alpha-Al$_2$O$_3$, Al-site C, μ$_{tot}$(q = 0) = 1 μB, μ$_{tot}$(q = -1) = 0 μB | DD-r²SCAN (remark: it has rearranged away from the named sites) | generalised configuration coordinate offset ΔQ between the 0 and -1 charge states: 2.59 amu^½ Å | maximum displacement of any atom between the q = 0 and q = -1 geometries: 0.35 Å
zinc-blende SZn, Zn-site Ni, μ$_{tot}$(q = 0) = 2 μB, μ$_{tot}$(q = -1) = 1 μB | HSE06 | generalised configuration coordinate offset ΔQ between the 0 and -1 charge states: 1.90 amu^½ Å | maximum displacement of any atom between the q = 0 and q = -1 geometries: 0.09 Å
anatase O$_2$Ti, Ti-site Cr, μ$_{tot}$(q = 0) = 2 μB, μ$_{tot}$(q = -1) = 3 μB | DD-r²SCAN | generalised configuration coordinate offset ΔQ between the 0 and -1 charge states: 1.73 amu^½ Å | maximum displacement of any atom between the q = 0 and q = -1 geometries: 0.12 Å
wurtzite OZn (P6$_3$mc, hexagonal), O-site P, μ$_{tot}$(q = 0) = 1 μB, μ$_{tot}$(q = -1) = 0 μB | r2SCAN | generalised configuration coordinate offset ΔQ between the 0 and -1 charge states: 2.36 amu^½ Å | maximum displacement of any atom between the q = 0 and q = -1 geometries: 0.11 Å
zinc-blende GaAs (F-43m), Zn on Ga's site next to a vacancy of As, net spin 1 μB at charge +1 and 0 μB at charge 0, in a metastable form at charge 0 | HISS (remark: one charge is never the lowest (negative U)) | generalised configuration coordinate offset ΔQ between the +1 and 0 charge states: 9.44 amu^½ Å | maximum displacement of any atom between the q = +1 and q = 0 geometries: 0.86 Å
4H-CSi, C vacancy defect paired with Si-site Al, hk configuration, C(h) and Si(k) sites, total magnetic moment 1 μ_B for q = 0 and 0 μ_B for q = -1 | r2SCAN (remark: the spin is unsure) | generalised configuration coordinate offset ΔQ between the 0 and -1 charge states: 1.65 amu^½ Å | maximum displacement of any atom between the q = 0 and q = -1 geometries: 0.15 Å
β-N$_4$Si$_3$, Si antisite on the N site paired with Si-site Al, N site in a shell of 3 Si, mean radius 1.74 Å, charge states 0 and -1 with net moments of 0 μB and 1 μB respectively, the 0 state being metastable | HISS (remark: one charge is never the lowest (negative U); the pair isn't bound at some charges) | generalised configuration coordinate offset ΔQ between the 0 and -1 charge states: 4.70 amu^½ Å | maximum displacement of any atom between the q = 0 and q = -1 geometries: 0.74 Å
N_O defect near the interface between amorphous Al$_2$O$_3$ and the amorphous InGaZn$_4$O$_7$ beneath it, a-InGaZn$_4$O$_7$ side, 6.4 Å from interface 1, local coordination 1 Ga + 1 In + 2 Zn | HSE06 (remark: one site in one model; the glass itself may hold the carrier; includes a wider rearrangement of the stack; this method missed its lab check; includes rebonding) | mass-weighted structural difference between the equilibrium geometries in charge states +1 and -1: 12.5 amu^½ Å
diamond cubic Si, interstitial C atom paired with a substitutional Sb impurity, μ$_{tot}$(q = +1) = 0 μB, μ$_{tot}$(q = 0) = 1 μB | HISS | generalised configuration coordinate offset ΔQ between the +1 and 0 charge states: 1.81 amu^½ Å | maximum displacement of any atom between the q = +1 and q = 0 geometries: 0.28 Å
monoclinic ZrO2 (P21/c), Tc on Zr's site, net spin 1 μB at charge -2 and 2 μB at charge -3 | HSE06 (remark: the spin is unsure; one charge is never the lowest (negative U)) | generalised configuration coordinate offset ΔQ between the -2 and -3 charge states: 9.53 amu^½ Å | maximum displacement of any atom between the q = -2 and q = -3 geometries: 0.90 Å
HfO2 (Pca21), Si on Hf's site, net spin 0 μB at charge 0 and 1 μB at charge -1, in a metastable form at charge 0 | DD-r²SCAN | generalised configuration coordinate offset ΔQ between the 0 and -1 charge states: 5.36 amu^½ Å | maximum displacement of any atom between the q = 0 and q = -1 geometries: 0.48 Å
extra hydrogen atom in an interstitial position near the boundary between HfO$_2$ (amorphous) and WS$_2$ (monolayer), 0.4 Å on the monolayer WS$_2$ side of interface 2, bonded to 1 oxygen at charge +1 but to 1 hafnium at charge -1 | HSE06+D3(BJ) (remark: one site in one model; one charge is only metastable; this method missed its lab check; includes rebonding) | mass-weighted structural difference between the equilibrium geometries in charge states +1 and -1: 8.3 amu^½ Å
wurtzite AlN, interstitial H atom paired with N-site O, overall spin moment 0 μB when the defect charge is +2, 1 μB when it is +1, metastable arrangement when it is +2 | DD-r²SCAN (remark: one charge is never the lowest (negative U); the pair isn't bound at some charges) | generalised configuration coordinate offset ΔQ between the +2 and +1 charge states: 1.94 amu^½ Å | maximum displacement of any atom between the q = +2 and q = +1 geometries: 1.02 Å
interstitial H in the HfSiO$_4$/Si(001) interface region, 0.6 Å into the Si from interface 1, the upper (001) face of Si against HfSiO4, bonded to 1 O at charge +1, bonded to 2 Hf at charge -1 | HSE06 (remark: one site in one model; one charge is only metastable; its depth differs with its charge; this method missed its lab check; includes rebonding) | mass-weighted structural difference between the equilibrium geometries in charge states +1 and -1: 12.3 amu^½ Å
tetragonal GeO$_2$, Ge-site Au, μ$_{tot}$(q = 0) = 1 μB, μ$_{tot}$(q = -1) = 2 μB | HISS | generalised configuration coordinate offset ΔQ between the 0 and -1 charge states: 1.30 amu^½ Å | maximum displacement of any atom between the q = 0 and q = -1 geometries: 0.12 Å
As at the Ga site near the cation-terminated In$_{0.5}$Ga$_{0.5}$As(001) interface with Al$_2$O$_3$ on top, d = 0.6 Å from interface 1 on the In$_{0.5}$Ga$_{0.5}$As side, upper In$_{0.5}$Ga$_{0.5}$As (001) face with cation termination contacting Al$_2$O$_3$, 2×As + 2×O coordination | HSE06 (remark: one site in one model; not converged with the cell's size; this method missed its lab check; includes rebonding) | mass-weighted structural difference between the equilibrium geometries in charge states +2 and 0: 22.6 amu^½ Å